| formula | space group | case | method | result |
|---|---|---|---|---|
| GeSi3 | #31 | - | SevenNet-l3i5 (machine-learned potential) | volume 21.2 Å³ per atom |
| gamma-CuTi | #129 | (100) in-plane biaxial strain of +1%, no out-of-plane cell relaxation | PBEsol | mean distance to the nearest neighbour 2.585 Å; shortest distance from Ti to its first shell of neighbours 2.626 Å; longest distance from Ti to its first shell of neighbours 3.158 Å |